DFT results

We ran HSE06 on AlGaO3 (space group No. 11) (at the lattice parameters of ScAlO3) and found that its lowest optical phonon at the zone centre (negative if imaginary) is 99.74 cm⁻¹.

When CoNi5 (space group P4/mmm) is calculated with MACE-MPA-0 (machine-learned potential), the bulk modulus is 218 GPa.